First-principles data

With DFT (r2SCAN), we obtain for GdZn₂ (space group Fd3̄m, no. 227) a formation energy from the elements of -0.35 eV per atom. With hybrid DFT (HSE06), we obtain for La₆MoO₁₂ (space group R3̄, no. 148) a calculated minimum vertical gap between the valence and conduction bands of 3.72 eV. Calculations on AgRhS₂(101̄7) (space group R3m, no. 160) with r²SCAN+rVV10 (remark: may be polar) yield a surface energy σ of 0.97 J m-2. Calculations on Ca2ZnO3 (space group Cmcm) with DFT (r2SCAN) yield a volume per atom of 14.5 Å^3/atom.